DFT results

## Al6LaCa2 in P6/mmm, no. 191
r2SCAN results
intensity reflection coefficient at 450 nm: 57 %
intensity reflection coefficient at 550 nm: 59 %
intensity reflection coefficient at 633 nm: 59 %
intensity reflection coefficient at 650 nm: 59 %